{"compound": "a-In–Ga–Zn–O with cation ratio In:Ga:Zn = 1:1:4", "system": "Zn atom (bonded to 4 O; 2.44 Å from the defect) at an O vacancy (charge +2; the missing O was bonded to 1 In and 3 Zn; nearest metals In at 2.0 Å, Zn at 2.4 Å, Zn at 2.4 Å, Zn at 2.5 Å and Zn at 3.1 Å)", "method": "LAK on r²SCAN geometries", "remark": "such values missed their lab check; a learned potential made the glass", "C_Q (e²qQ/h) of ⁶⁷Zn [MHz]": 28.3}
{"compound": "a-In-Zn-O (cation ratio In:Zn = 1:5)", "system": "Zn atom (bonded to 4 O and 1 H; to 4 O without the defect; 1.91 Å from the defect) at interstitial H (charge -1; as H on metal; nearest metals Zn at 1.7 Å, Zn at 1.9 Å, Zn at 2.3 Å, Zn at 2.6 Å and Zn at 3.1 Å)", "method": "DFT-r2SCAN", "remark": "such values missed their lab check; a learned potential made the glass; usually not the lowest form at this charge", "C_Q (e²qQ/h) of ⁶⁷Zn [MHz]": -21.1, "asymmetry parameter η of the electric field gradient tensor": 0.73}
{"compound": "amorphous Ga-Zn oxide (Ga:Zn = 1:1)", "system": "Zn atom (bonded to 4 O at 1.89 to 2.12 Å), defect-free, quenched sample 2", "method": "HSE06 on r²SCAN geometries", "remark": "such values missed their lab check; a learned potential made the glass", "C_Q (e²qQ/h) of ⁶⁷Zn [MHz]": -18.0}
{"compound": "a-In–Ga–Zn–O with cation ratio In:Ga:Zn = 10:1:1", "system": "Zn atom (bonded to 4 O; 3.24 Å from the defect) at interstitial H (charge -1; as a hydroxyl; nearest metals In at 2.6 Å, Ga at 2.7 Å, In at 2.7 Å, In at 3.1 Å and Zn at 3.2 Å)", "method": "DFT-r2SCAN", "remark": "such values missed their lab check; a learned potential made the glass; metals trap two of the electrons, and in HSE06 such forms are almost never as stable as charge +1; includes a lasting rearrangement of the glass", "C_Q (e²qQ/h) of ⁶⁷Zn [MHz]": 18.6, "asymmetry parameter η of the electric field gradient tensor": 0.77}